rVV10 predicts that ZrS<sub>2</sub>I<sub>2</sub> (P-1) has a V/N of 31.0 Å3/atom. rVV10 predicts that Vac_Cl^{0} (site 1 of 2) in monoclinic RuCl2Br (No. 9) (supercell size: 32 atoms, reference: pure elements) has a formation energy of 2.70 eV.